Simulation summary

r2SCAN+rVV10 run on Zr2PS2 in No. 166 finished: density ρ = 4.40 g cm⁻³, decomposition energy ΔE_d (compound minus competing phases) = 36 meV/atom, E_coh = 6.01 eV per atom, DOS(E_F) = 0.34 per eV per atom
r2SCAN run on V6CoPd in No. 123 finished: density ρ = 7.43 g cm⁻³, decomposition energy ΔE_d (compound minus competing phases) = 113 meV/atom, E_coh = 4.66 eV per atom, DOS(E_F) = 0.95 per eV per atom
r2SCAN run on ordered CdSiAs0.5P1.5 in No. 5 finished: density ρ = 4.27 g cm⁻³, decomposition energy ΔE_d (compound minus competing phases) = 3 meV/atom, E_coh = 3.33 eV per atom
r2SCAN run on LaCu2In in Fm-3m finished: density ρ = 7.86 g cm⁻³, decomposition energy ΔE_d (compound minus competing phases) = 68 meV/atom, E_coh = 3.82 eV per atom, DOS(E_F) = 0.35 per eV per atom
r2SCAN run on Sc15Mo8ReO48 in No. 42 finished: density ρ = 4.74 g cm⁻³, decomposition energy ΔE_d (compound minus competing phases) = 52 meV/atom, E_coh = 6.44 eV per atom
r2SCAN run on Ag2HgGeSeS3 in No. 8 finished: density ρ = 5.77 g cm⁻³, decomposition energy ΔE_d (compound minus competing phases) = 14 meV/atom, E_coh = 2.96 eV per atom
r2SCAN run on Y3Au7Si4 in No. 12 finished: density ρ = 11.18 g cm⁻³, decomposition energy ΔE_d (compound minus competing phases) = 27 meV/atom, E_coh = 4.56 eV per atom, DOS(E_F) = 0.28 per eV per atom
r2SCAN+rVV10 run on rubidium disulfide in No. 189 finished: density ρ = 2.88 g cm⁻³, decomposition energy ΔE_d (compound minus competing phases) = -33 meV/atom, E_coh = 3.06 eV per atom; vs experiment: Rb2S2 (phase not stated): density 2.79 g/cm³